First-principles data

SnGe4C [I-4m2]; HSE06 hybrid DFT; density of electronic states g(E) within roughly 0.2 eV on either side of the Fermi level: 0.086 states/eV per atom
KIrS2 (11-20) [P-3m1], film 7.3 angstroms in thickness; DFT (PBEsol); EA: 3.14 eV
ordered AuCuAl1.5In0.5Te4 [C2]; r2SCAN meta-GGA; hole effective mass (harmonic mean over directions): 0.215 mₑ; alloy formation enthalpy from the I-4 parent compounds AuCuIn2Te4 and AuCuAl2Te4: 5.839 meV atom⁻¹
Li2TaBiO6 [R3], Hf substituting for Ta, 1 in 7; r2SCAN meta-GGA; unit cell dimension a: 5.220 Å; c: 14.06 Å; avg. dopant–NN distance (6 neighbors): 2.071 Å; relative change in volume per atom: 0.693 %
Pd3Ge (010) [Pnma], film 3.9 angstroms in thickness; r²SCAN+SOC; density of electronic states g(E) within roughly 0.2 eV on either side of the Fermi level: 0.504 states/eV per atom
Ag2AsSe3 [Imm2]; PET-MAD-S 1.6 (machine-learned potential); Hill-averaged shear modulus G_H: 11.33 GPa; Young's modulus E in the Hill approximation: 31.25 GPa; Voigt-Reuss-Hill Poisson ratio ν_VRH: 0.379; polycrystalline longitudinal sound velocity: 3.199 km/s; transverse acoustic velocity v_T in polycrystalline form: 1.414 km/s; Debye temperature from elastic constants: 160.9 K
WSeO6 [R-3]; EV93; electron band mass: 0.87 mₑ
Pd2Bi (10-10) [P-62m], film 20.0 angstroms in thickness; HSEsol (remark: doubtful: it includes the strain energy of another functional's geometry); E_surf: 0.98 J/m²
NbPt3 [I4/mmm], Pd substituting for Pt (site 1 of 2), 6.67% Pd; DFT (PBEsol); density of electronic states g(E) within roughly 0.4 eV on either side of the Fermi level: 0.544 states/eV per atom
Ca2AlSi (010) [Amm2], film 19.9 angstroms in thickness; PET-OMat-S (machine-learned potential); E_surf: 0.75 J/m²
FeInGaO4 [Imma], neutral point defect V_{Ga}, 28-atom supercell; r2SCAN meta-GGA; density of electronic states g(E) within roughly 0.4 eV on either side of the Fermi level: 0.198 states/eV per atom; spin polarisation of the electronic states near the Fermi level: -99.12 %; net spin magnetisation per cell: 19 μ_B; largest local spin magnetic moment μ_spin: 3.951 μ_B
DyFe4Cu3O12 [Im-3]; r2SCAN meta-GGA; density of electronic states g(E) within roughly 0.4 eV on either side of the Fermi level: 0.489 states/eV per atom; spin polarisation of the electronic states near the Fermi level: -46.78 %; largest local spin magnetic moment μ_spin: 4.873 μ_B
TaTi2Sn2Se10 [C2/m], 2D form, 2 layers thick; rVV10 (remark: doubtful: the cells may differ in a second way, such as a distortion that only some of them made, so their differences needn't come from the stated change); density of electronic states g(E) within roughly 0.2 eV on either side of the Fermi level: 0.306 states/eV per atom
CuCd2GaS4 [Cm], (010) surface, 3.9 Å film; r2SCAN meta-GGA; E_surf: 0.33 J/m²
Cr2GaC [R-3m]; HSE12; density of electronic states g(E) within roughly 0.2 eV on either side of the Fermi level: 0.247 states/eV per atom; spin polarisation of the electronic states near the Fermi level: -17.02 %; largest local spin magnetic moment μ_spin: 2.500 μ_B
Li2TiN2 (11-20) [P-3m1], film 4.6 angstroms in thickness; HSE06 hybrid DFT; E_surf: 2.10 J/m²
Co8B3C [C2/m]; DFT (PBEsol); atomic volume: 9.0 Å³/atom
Rb2ZnAsH [P21/m], (100) surface, 13.4 Å film; HSE12s; calculated lowest direct bandgap: 1.811 eV
LaCrP2O8 [P-3], neutral point defect H_{i}, 36-atom cell, chemical potentials of the pure elements; DFT (PBEsol); formation energy: 1.73 eV
La2Au3GaAl4 [C222], Y substituting for La, 1 in 6; r2SCAN meta-GGA; density of electronic states g(E) within roughly 0.4 eV on either side of the Fermi level: 0.407 states/eV per atom
AgCu2O4 [C2/c]; r2SCAN meta-GGA; density of electronic states g(E) within roughly 0.4 eV on either side of the Fermi level: 0.371 states/eV per atom
Y2Pd6B [Fm-3m], point defect Zn_{Pd}, 1/24 substitution; r²SCAN+rVV10; density of electronic states g(E) within roughly 0.4 eV on either side of the Fermi level: 0.389 states/eV per atom
Pt4Ni (110) [I4/m], film 8.6 angstroms in thickness; BEEF-vdW; density of electronic states g(E) within roughly 0.2 eV on either side of the Fermi level: 1.776 states/eV per atom; spin polarisation of the electronic states near the Fermi level: -19.55 %; largest local spin magnetic moment μ_spin: 0.723 μ_B
LaIrRhAs2 (100) [P4/nmm], film 4.3 angstroms in thickness; r2SCAN meta-GGA; E_surf: 0.95 J/m²
LiCrSe2 [R-3m]; DFT (PBEsol); lowest optical phonon frequency at Γ (imaginary shown as negative): 145.6 cm-1
Nb2AlC MAX phase, point defect Ca_{Nb}, 25% Ca doping; r2SCAN meta-GGA; density of electronic states g(E) within roughly 0.4 eV on either side of the Fermi level: 0.506 states/eV per atom
ordered Zr0.5Ti0.5I2.5Br0.5 [Cm]; rev-vdW-DF2; atomic volume: 35.4 Å³/atom
IrAlO4 [Cmmm]; DFT-LDA; density of electronic states g(E) within roughly 0.4 eV on either side of the Fermi level: 0.443 states/eV per atom
Zr3NbC2N2 (11-20) [P-6m2], film 6.3 angstroms in thickness; HSE06 hybrid DFT; density of electronic states g(E) within roughly 0.2 eV on either side of the Fermi level: 0.440 states/eV per atom
ordered BiOCl0.5Br0.5 [P4mm], 2D form, 1-layer; r²SCAN+rVV10; electron band mass: 0.27 mₑ
Zn3S2Te (11-20) [P3m1], film 4.0 angstroms in thickness; r2SCAN meta-GGA; E_surf: 0.27 J/m²
Ba2AuIn3Al4 [P-4m2], neutral point defect N_{i}, 30-atom cell, chemical potentials of the pure elements; r²SCAN+D4; formation energy: -0.58 eV